{"compound": "zinc-blende SiGe", "system": "substitutional manganese impurity at the silicon site (MnSi), an ordered alloy, charge -1, spin 2, about Cs symmetry, nucleus: Si with 4 Ge at 2.36 to 2.41 Å, 3.99 Å from the atom with the most spin, mean of 2 alike", "method": "r²SCAN on HSE06 geometries", "remark": "may be spin-contaminated; the isotropic part lacks core polarization", "Si-29 contact hyperfine constant [MHz]": -7.00, "²⁹Si anisotropic HFCC A_aniso (A∥ = A_iso + 2A_aniso) [MHz]": -0.62}
{"compound": "adsorbed atomic Cl on Si-terminated NiSi2(111) precovered with CH3 at 5.2 × 10¹⁴ cm⁻²", "system": "surface cell area 1.15 nm²", "method": "rev-vdW-DF2", "remark": "this method missed its lab check on clean surfaces", "adsorbate binding energy (negative = attractive) [eV]": -3.58, "ΔΔE_ads vs. clean surface (positive = weaker binding) [eV]": -0.01}
{"compound": "β-Si3N4", "system": "titanium–carbon complex (TiSi–CSi), N↑ − N↓ equivalent to 0 μB at q = 0 and 1 μB at q = -1, higher-lying local minimum at q = -1", "method": "DFT-r2SCAN", "remark": "such barriers missed their lab check, and real ones can be far lower", "classical barrier to electron trapping by the defect in charge state 0, from configuration-coordinate curves [eV]": 0.59, "nonradiative electron capture barrier in the Marcus approximation, charge state 0 before capture [eV]": 0.48, "height of the crossing point above the initial-state minimum in the configuration coordinate diagram, hole capture at q = -1 [eV]": 2.25, "Marcus-theory energy barrier to hole capture, initial charge -1 [eV]": 2.08}
{"compound": "RuSi", "space_group": "Pm-3m", "system": "in hydrostatic tension", "method": "DFT-r2SCAN", "remark": "past the first instability in r2SCAN", "σ_hyd (tensile, mean linear strain 6%) [GPa]": 32.0, "σ_hyd (tensile, mean linear strain 8%) [GPa]": 36.8, "σ_hyd (tensile, mean linear strain 10%) [GPa]": 39.6, "σ_hyd (tensile, mean linear strain 12%) [GPa]": 41.0, "σ_hyd (tensile, mean linear strain 14%) [GPa]": 41.4, "σ_hyd (tensile, mean linear strain 16%) [GPa]": 41.1}
{"compound": "shorted thin-film capacitor of wurtzite-structured Al0.86B0.14N(0001) with N-terminated NbN(111) as top and bottom electrodes", "system": "8 cation planes thick, ordered alloy with zigzag chains of the rarer cation, rock-salt NbN strained to fit the film, single domain, at the interface that the polarization points toward", "method": "r²SCAN+rVV10", "remark": "not checked against measurements; an electrode reconstructed; an interface reacted; the film reconstructed here", "area-normalized count of contacts between N in the film and N in the electrode [per nm²]": 1.8, "shortest N(film)–N(electrode) distance [Å]": 1.39, "⟨d⟩ of N(film)–N(electrode) contacts [Å]": 1.39, "interfacial B–N contact density (B in the film, N in the electrode) [per nm²]": 1.8, "minimum d(B–N) across the interface (film B, electrode N) [Å]": 1.51, "average B(film)–N(electrode) bond length [Å]": 1.51}
{"compound": "diamond-cubic Ge", "space_group": "Fd-3m", "system": "nitrogen-vacancy complex (VGe–NGe), at the measured lattice, charge -2, spin 1/2, about Cs symmetry, nucleus: Ge with 4 Ge at 2.45 to 2.47 Å, 4.28 Å from the atom with the most spin, mean of 2 alike", "method": "r²SCAN on HSE06 geometries", "remark": "probably depends on the cell's size; sensitive to the k-mesh", "atomic spin population (Voronoi partitioning) [electrons]": 0.021}
{"compound": "HF2⁻ attack on a NbO(OH)2-ONbO(OH)2 cluster representing Nb2O5 with Nb–O bond rupture in aqueous medium", "system": "with 3 extra explicit water molecules and 1 M etchant, route where the new group first attaches to the metal", "method": "PBE0-D3(BJ)/SMD//B3LYP-D4", "remark": "this method missed its lab check; the change with temperature is unreliable; rough, as its top isn't a saddle; the metal has fewer neighbors than in many solids, so may react far more easily than its film; the metal may hold too few waters; ωB97M-V's barriers on metals are below measured ones; forms with a further bridge, which can be much lower, were left out", "decadic logarithm of the Eyring–Polanyi rate per bond in s⁻¹ at 80 °C with etchant at 1 mol dm⁻³": 6.1}
{"compound": "bare TiO2 anatase (001)", "system": "etch step *TiF3 + HF(g) → *TiF3-F + H (on 1 OH) (HF splitting its H-F bond; once the site has reacted with 3 HF), 1.28 nm² surface cell", "method": "ωB97M-V//r²SCAN+rVV10", "remark": "not checked against measurements; the surface is metastable, as it has a lower form", "adsorption energy before reaction (negative if bound) [eV]": -0.65, "energy of reaction, separated reactants to product [eV]": -0.69}
{"compound": "reactant-side complex in the gas-phase protolytic ligand exchange Ga(CH3)3 + HN(CH3)2 → Ga(N(CH3)2)(CH3)2 + CH4", "system": "multiplicity: singlet", "method": "PW6B95-D3(BJ)//ωB97X-D3(BJ)", "remark": "not checked against measurements", "ΔH_298 with respect to the isolated reactants [kJ mol⁻¹]": -80.6}
{"compound": "wet-etch cleavage of the Si-O bond of Si(CH2SiH3)(OH)2-OSiH3 by HF2⁻ in water (cluster stand-in for a low-k film or silane monolayer)", "system": "associative pathway, 3 additional explicit waters, etchant concentration 1 mol/L", "method": "ωB97M-V/SMD//B3LYP-D4", "remark": "this method missed its lab check; the change with temperature is unreliable", "Gibbs free energy barrier at 80 °C (largest rise from the reactants or any preceding minimum) [kJ mol⁻¹]": 64.8, "decadic logarithm of the Eyring–Polanyi rate per bond in s⁻¹ at 80 °C with etchant at 1 mol dm⁻³": 3.3}
{"compound": "C2 adsorbed on (110)-oriented, Al/Co-terminated CoAl after prior adsorption of 3.3 I atoms per nm²", "system": "surface cell area 0.91 nm²", "method": "RPBE//rev-vdW-DF2", "remark": "the same calculation in rev-vdW-DF2 missed its lab check on clean surfaces; the program warned about an electronic state", "ΔΔE_ads vs. clean surface (positive = weaker binding) [eV]": -0.10}
{"compound": "the reaction Rh(EtCp)(cod)* → Rh(cyclo[CCH2CH2CHCHCH2CH2CH])(EtCp)* + H* on Rh(211) precovered with 7.9 NH per nm²", "system": "1.78 nm² cell, cod: 1,5-cyclooctadiene", "method": "harmonic transition-state theory on r²SCAN+rVV10//rev-vdW-DF2", "remark": "the same calculation in rev-vdW-DF2 missed its lab check on clean surfaces' barriers; the slab's lower magnetic state isn't used; may be too fast, as any rise to the separated fragments isn't counted", "200 °C forward rate constant, log10(k/s⁻¹)": 7.9, "300 °C forward rate constant, log10(k/s⁻¹)": 8.7, "400 °C forward rate constant, log10(k/s⁻¹)": 9.3}
{"compound": "monoclinic HfO2", "system": "niobium–barium complex (NbHf–BaHf), defect charge 0, electron spin 1/2, point symmetry ~C1", "method": "DFT-HSE06", "remark": "this charge is never the stable one", "total spin population on the Ba atoms [electrons]": 0.02, "total spin population on the Hf atoms [electrons]": -0.03, "total spin population on the Nb atoms [electrons]": 0.00, "total spin population on the O atoms [electrons]": 1.01}
{"compound": "Cr segregant at the Ti-terminated Mo(110)/TiN(111) coincidence interface", "system": "one impurity atom per 0.98 nm², near-coincidence match of 14:13 surface cells, in-plane rotation 0.8°, misfit accommodated by straining TiN 0.2% and -2.7%", "method": "DFT-r2SCAN", "remark": "this method missed its lab check; an idealized interface, with no sites tried inside the TiN", "Δ(2γ_int) per solute atom in the Rice-Wang model, solute on the Mo fracture surface (negative = embrittling) [eV]": -0.32, "ΔW_sep per unit area, solute staying with the Mo slab on separation [J m⁻²]": -0.05}
{"compound": "Mn-doped GaAs (F-43m, 6.9×10²⁰ cm⁻³, 3.12% of Ga sites substituted)", "system": "ordered doping, neutral -43m-symmetry centers, lattice parameters constrained to undoped r2SCAN values, excluding spin-orbit coupling", "method": "TASK on r²SCAN geometries", "remark": "the same calculation in HSE06 missed its lab check", "computed shift in bandgap energy from the undoped to the doped crystal (host-like band edges) [eV]": -0.027}
{"compound": "cubic Cu", "space_group": "Fm-3m", "system": "Ta-P pair (Ta on Cu's site and P on Cu's site), supercell of 108 sites, pair distance 4.46 Å, ideal sites 4.37 Å apart, 2 shared host neighbours", "method": "RPBE on rescaled r²SCAN geometries", "remark": "the same calculation in r2SCAN missed its lab check on indium's pairs in Cu and Ag", "E_bind (> 0 attractive, < 0 repulsive) [eV]": 0.054}